Task: estimate the DFT (r2SCAN) result for orthorhombic Rh2MgP (Cmcm).
Answer: real part of the dielectric function at 633 nm 3.1 and imaginary part of the relative permittivity at 633 nm 12

Q: What does DFT (r2SCAN) give for monoclinic Ga6CuIr5 (P2/m)?
A: The real part of the dielectric function at 633 nm is -1.7 and the imaginary part of the relative permittivity at 633 nm is 18.

Q: What does DFT (r2SCAN) give for orthorhombic Zn5CuCa6 (Cmmm)?
A: The real part of the dielectric function at 633 nm is -3.1 and the imaginary part of the relative permittivity at 633 nm is 5.2.

Task: estimate the DFT (r2SCAN) result for orthorhombic RuSm3 (Pnma).
Answer: real part of the dielectric function at 633 nm 2.3 and imaginary part of the relative permittivity at 633 nm 23

Q: What does DFT (r2SCAN) give for TiVGa (P4/nmm)?
A: The real part of the dielectric function at 633 nm is 3.0 and the imaginary part of the relative permittivity at 633 nm is 28.

Task: estimate the DFT (r2SCAN) result for orthorhombic Ru6WSc5 (Cmmm).
Answer: real part of the dielectric function at 633 nm 7.9 and imaginary part of the relative permittivity at 633 nm 24

Q: What does DFT (r2SCAN) give for tetragonal Ag3Zr2 (P4/nmm)?
A: The real part of the dielectric function at 633 nm is -0.25 and the imaginary part of the relative permittivity at 633 nm is 22.

Q: What does DFT (r2SCAN) give for tetragonal SnTa2 (I4/mmm)?
A: The real part of the dielectric function at 633 nm is 7.0 and the imaginary part of the relative permittivity at 633 nm is 23.

Q: What does DFT (r2SCAN) give for hexagonal AgMgP (P63/mmc)?
A: The real part of the dielectric function at 633 nm is 19 and the imaginary part of the relative permittivity at 633 nm is 15.

Q: What does DFT (r2SCAN) give for monoclinic W5Ta (C2/m)?
A: The real part of the dielectric function at 633 nm is 0.10 and the imaginary part of the relative permittivity at 633 nm is 25.

Q: What does r2SCAN+rVV10 give for Ba2AgAu3Bi4 (P-4m2)?
A: The real part of the dielectric function at 633 nm is 2.8 and the imaginary part of the relative permittivity at 633 nm is 18.

Task: estimate the DFT (r2SCAN) result for tetragonal AlRh2Sc3 (P4/mmm).
Answer: real part of the dielectric function at 633 nm -1.8 and imaginary part of the relative permittivity at 633 nm 16